Simulation summary

Crystal & Space group & Method & Remark & Result \\
\hline
GeRuSe & Pmn21 & r²SCAN + spin-orbit coupling & The undoped crystal's own electrons and holes change the coefficient by 10 μV/K or more up to 10¹⁸ per cm³ at 600 K and up to 10²⁰ at 900 K, and the second set's often at heavier doping and lower temperature too. Those values, of which some even have their sign reversed, hang on the gap, and on giving electrons and holes the same relaxation time. r2SCAN usually makes a gap too narrow. HSE06 gives these bands a gap of 1.10 eV & ratio of a-axis electrical conductivity to relaxation time at 600 K without doping 0.020 ×10¹⁸ per Ω m s; ratio of a-axis electrical conductivity to relaxation time at 900 K without doping 0.34 ×10¹⁸ per Ω m s; undoped electrical conductivity over relaxation time along the b axis at 600 K 0.025 ×10¹⁸ per Ω m s; undoped electrical conductivity over relaxation time along the b axis at 900 K 0.40 ×10¹⁸ per Ω m s; intrinsic c-axis conductivity normalised by the relaxation time τ at 600 K 0.012 ×10¹⁸ per Ω m s; intrinsic c-axis conductivity normalised by the relaxation time τ at 900 K 0.22 ×10¹⁸ per Ω m s \\
BaFe$_2$OS$_2$ & Pmmn & r2SCAN & - & atomic volume 20.3 Å³/atom \\